compound	space group	case	experimental value	functional	remark	result
NbFeRh6	P4/mmm, no. 123	nickel-for-iron substitution (NiFe), 1 out of 4	-	r2SCAN+rVV10	-	density of states within about 0.4 eV of the Fermi energy 0.833 states/eV per atom; degree of spin polarisation around E_F -3.52 %; net magnetic moment of the simulation cell (spin only) 13.78 Bohr magnetons; largest atomic spin magnetic moment 3.453 Bohr magnetons
TiZn2Al5	P-1, no. 2	-	-	HSE06	-	density of states within about 0.4 eV of the Fermi energy 0.256 states/eV per atom
Ge8Si5C3	Cm, no. 8	neutral carbon vacancy defect (VC) (site 1 of 3), calculated in a cell of 48 atoms	-	r2SCAN	-	density of states within about 0.4 eV of the Fermi energy 0.155 states/eV per atom
W4Ge3Si5	Amm2, no. 38	bismuth-for-silicon substitution (BiSi) (next to 3 Ge, 2 Si and 5 W), 1 out of 15	-	SCAN+rVV10	-	density of states within about 0.4 eV of the Fermi energy 0.167 states/eV per atom
Ca3Au4	R-3, no. 148	gallium-for-gold substitution (GaAu) (site 1 of 3), 1 out of 16	-	HISS	-	density of states within about 0.4 eV of the Fermi energy 0.359 states/eV per atom
RuSn2	I4/mcm, no. 140	strontium-for-ruthenium substitution (SrRu), 1 out of 8	-	r2SCAN	-	density of states within about 0.4 eV of the Fermi energy 0.476 states/eV per atom
FePd3	P63/mmc, no. 194	-	FePd3 (AuCu3 type, Pm-3m): ordered moment 2.73 μB (for Fe, literature value, atomic order possibly incomplete)	HISS	doubtful: the cells may be in different spin or electronic states, so their differences needn't come from the stated change	density of states within about 0.4 eV of the Fermi energy 0.325 states/eV per atom; degree of spin polarisation around E_F -40.61 %; largest atomic spin magnetic moment 3.898 Bohr magnetons
Co4SnSb12	Im-3	-	-	HSE06	-	density of states within about 0.4 eV of the Fermi energy 0.240 states/eV per atom
W3VS4Se4	Cm, no. 8	-	-	HSE12s	-	density of states within about 0.4 eV of the Fermi energy 0.201 states/eV per atom
magnetite (Fe3O4)	Fd-3m, no. 227	chlorine-for-oxygen substitution (ClO), 1 out of 16	-	PBEsol	doubtful: the cells may be in different spin or electronic states, so their differences needn't come from the stated change	density of states within about 0.4 eV of the Fermi energy 0.836 states/eV per atom; degree of spin polarisation around E_F -60.93 %; net magnetic moment of the simulation cell (spin only) 38.56 Bohr magnetons; largest atomic spin magnetic moment 3.678 Bohr magnetons
BaCaCoWO6	F-43m	-	-	r2SCAN	-	density of states within about 0.4 eV of the Fermi energy 0.317 states/eV per atom; degree of spin polarisation around E_F -99.88 %; largest atomic spin magnetic moment 2.705 Bohr magnetons
Ba3MgO	Pm-3m	neutral Mg vacancy, 40-atom cell	-	r2SCAN	-	density of states within about 0.4 eV of the Fermi energy 0.828 states/eV per atom